First-principles data

Task: estimate the LDA result for a neutral As vacancy defect in cubic AsGa (54-atom host supercell).
Answer: calculated HOMO-LUMO gap 0.000 eV